| compound | space group | functional | volume per atom [Å^3/atom] |
|---|---|---|---|
| Nb-Fe-In compound NbFe₂In | Fm3̄m | DFT-PBEsol | 13.9 |